Computed values

non-crystalline Ga-Zn oxide of metal composition Ga:Zn = 1:1, O atom (of a hydroxyl; neighbours Ga at 1.88 Å (which has 5 O), Zn at 2.12 Å (4 O); H at 0.970 Å; 0.97 Å from the defect) at interstitial H (charge +1; as a hydroxyl; nearest metals Ga at 2.4 Å, Zn at 2.7 Å, Ga at 2.8 Å, Zn at 2.8 Å and Ga at 3.4 Å), 1 eV broadening, energy scale calibrated to ZnO's measured peak / r2SCAN with a full core hole (remark: such values missed their lab check; a learned potential made the glass) / O K-edge onset energy (σ = 0.25 Mb) 533.84 eV / O K-edge XAS centroid (528–548 eV) 539.20 eV / E_peak (O K-edge XAS, peak 1 of 2) 536.3 eV / energy position of oxygen K-edge XANES peak 2 of 2 540.4 eV
non-crystalline In-Zn oxide of metal composition In:Zn = 1:3, O atom (neighbours Zn at 1.95 Å (which has 4 O), Zn at 1.96 Å (4 O), In at 2.10 Å (5 O), Zn at 2.14 Å (4 O)), defect-free, quenched sample 6, 1 eV broadening, energy scale calibrated to ZnO's measured peak / r2SCAN with half a core hole (remark: such values missed their lab check; a learned potential made the glass) / O K-edge onset energy (σ = 0.25 Mb) 531.53 eV / O K-edge XAS centroid (528–548 eV) 538.68 eV / E_peak (O K-edge XAS, peak 1 of 2) 536.7 eV / energy position of oxygen K-edge XANES peak 2 of 2 539.4 eV
amorphous Ga2O3, O atom (neighbours Ga at 1.84 Å (which has 4 O), Ga at 1.86 Å (4 O), Ga at 1.98 Å (3 O); 2.16 Å from the defect) at an O vacancy (charge 0; the missing O was bonded to 3 Ga; nearest metals Ga at 1.4 Å, Ga at 1.6 Å, Ga at 2.3 Å, Ga at 3.1 Å and Ga at 3.6 Å), 1 eV broadening, energy scale calibrated to ZnO's measured peak / r2SCAN with half a core hole (remark: such values missed their lab check; a learned potential made the glass) / O K-edge onset energy (σ = 0.25 Mb) 532.78 eV / O K-edge XAS centroid (528–548 eV) 539.16 eV / E_peak (O K-edge XAS, peak 1 of 3) 534.8 eV / energy position of oxygen K-edge XANES peak 2 of 3 538.1 eV / E_peak (O K-edge absorption, peak 3 of 3) 542.4 eV
non-crystalline In-Zn oxide of metal composition In:Zn = 1:2, O atom (neighbours Zn at 1.91 Å (which has 4 O), Zn at 1.94 Å (4 O), Zn at 1.97 Å (4 O), Zn at 2.01 Å (4 O)), defect-free, quenched sample 2, 1 eV broadening, energy scale calibrated to ZnO's measured peak / LAK with a full core hole on r2SCAN geometries (remark: such values missed their lab check; a learned potential made the glass) / O K-edge onset energy (σ = 0.25 Mb) 532.45 eV / O K-edge XAS centroid (528–548 eV) 538.81 eV / E_peak (O K-edge XAS, peak 1 of 2) 535.2 eV / energy position of oxygen K-edge XANES peak 2 of 2 544.8 eV
non-crystalline In-Zn oxide of metal composition In:Zn = 1:5, O atom (neighbours Zn at 1.86 Å (which has 4 O), Zn at 1.90 Å (4 O), Zn at 1.91 Å (5 O)), defect-free, quenched sample 6, rearranged to a lower form, 1 eV broadening, energy scale calibrated to ZnO's measured peak / r2SCAN with half a core hole (remark: such values missed their lab check; a learned potential made the glass) / O K-edge onset energy (σ = 0.25 Mb) 531.40 eV / O K-edge XAS centroid (528–548 eV) 538.91 eV / E_peak (O K-edge XAS, peak 1 of 4) 534.1 eV / energy position of oxygen K-edge XANES peak 2 of 4 536.3 eV / E_peak (O K-edge absorption, peak 3 of 4) 537.8 eV / position of the 4th of 4 absorption peaks at the O K edge 546.5 eV
a-In–Ga–Zn–O with cation ratio In:Ga:Zn = 1:1:4, O atom (neighbours Ga at 1.81 Å (which has 4 O), Zn at 1.86 Å (4 O), Zn at 1.93 Å (4 O)), defect-free, quenched sample 6, 1 eV broadening, energy scale calibrated to ZnO's measured peak / r2SCAN with half a core hole (remark: such values missed their lab check; a learned potential made the glass) / O K-edge onset energy (σ = 0.25 Mb) 532.40 eV / O K-edge XAS centroid (528–548 eV) 539.16 eV / E_peak (O K-edge XAS, peak 1 of 3) 536.5 eV / energy position of oxygen K-edge XANES peak 2 of 3 540.6 eV / E_peak (O K-edge absorption, peak 3 of 3) 542.4 eV
amorphous InGaZnO4 with a low mass density of 5.24 g cm⁻³, O atom (neighbours Ga at 1.83 Å (which has 4 O), Zn at 1.90 Å (3 O), In at 2.08 Å (6 O); 2.93 Å from the defect) at an O vacancy (charge 0; the missing O was bonded to 2 Ga and 2 Zn; nearest metals Ga at 1.5 Å, Ga at 1.6 Å, Zn at 2.5 Å, Zn at 3.3 Å and Zn at 3.6 Å), 1 eV broadening, energy scale calibrated to ZnO's measured peak / r2SCAN with half a core hole (remark: such values missed their lab check; a learned potential made the glass) / O K-edge onset energy (σ = 0.25 Mb) 531.63 eV / O K-edge XAS centroid (528–548 eV) 539.01 eV / E_peak (O K-edge XAS, peak 1 of 3) 534.3 eV / energy position of oxygen K-edge XANES peak 2 of 3 538.1 eV / E_peak (O K-edge absorption, peak 3 of 3) 540.6 eV
non-crystalline In-Ga oxide of metal composition In:Ga = 1:5, O atom (neighbours Ga at 1.87 Å (which has 4 O), Ga at 1.89 Å (4 O), In at 2.11 Å (5 O); 2.23 Å from the defect) at an O vacancy (charge 0; the missing O was bonded to 3 Ga; nearest metals Ga at 1.5 Å, Ga at 1.6 Å, Ga at 2.3 Å, In at 3.1 Å and Ga at 3.4 Å), 1 eV broadening, energy scale calibrated to ZnO's measured peak / r2SCAN with a full core hole (remark: such values missed their lab check; a learned potential made the glass) / O K-edge onset energy (σ = 0.25 Mb) 532.11 eV / O K-edge XAS centroid (528–548 eV) 538.80 eV / E_peak (O K-edge XAS, peak 1 of 5) 533.0 eV / energy position of oxygen K-edge XANES peak 2 of 5 534.4 eV / E_peak (O K-edge absorption, peak 3 of 5) 536.4 eV / position of the 4th of 5 absorption peaks at the O K edge 543.0 eV